formula, system, functional, remark, ²⁹Si principal hyperfine coupling constant (smallest in magnitude) [MHz], intermediate-magnitude principal value of the ²⁹Si hyperfine tensor [MHz], ²⁹Si A-tensor eigenvalue of greatest magnitude [MHz]
4H-SiC, "Si vacancy neighboring the F interstitial (V_Si–Fᵢ), 4H polytype, charge -1, spin 1, on the hexagonal site of Si, about Cs symmetry, nucleus: Si with 4 C at 1.82 to 1.90 Å, 1.82 Å from the atom with the most spin", HSE06, the isotropic part lacks core polarization, 11.2, 11.7, 12.3